DFT results

Q: What does DFT-r2SCAN give for ordered Ta1.5Nb0.5Mn (P4/mmm)?
A: The quadrupole coupling size (Mn) is 15.9 MHz and the highest NQR line (Mn) is 4.76 MHz.

Task: estimate the DFT-r2SCAN result for ScV2Ga4 (I4/mmm).
Answer: quadrupole coupling size (V) 6.07 MHz, highest NQR line (V) 1.30 MHz, field gradient Vzz (Ga) -7.04 ×10²¹ V/m², field gradient's asymmetry (Ga) 0.05, quadrupole coupling size (Ga) 29.1 MHz and highest NQR line (Ga) 14.6 MHz

Task: estimate the DFT-r2SCAN result for RuNiSe4 (P2_1/c).
Answer: quadrupole coupling size (Ru) 47.8 MHz and highest NQR line (Ru) 14.1 MHz

Q: What does DFT-r2SCAN give for RuScY2 (Imm2)?
A: The quadrupole coupling size (Ru) is 96.1 MHz and the highest NQR line (Ru) is 25.9 MHz.